Simulation summary

Within perturbation theory (r²SCAN), As₂Te₂Se (P2₁/c) (temperature: 600, bands: hse06, carriers: electrons, doping: 19) is found to have an ion-clamped dielectric constant passed to AMSET of 13.6.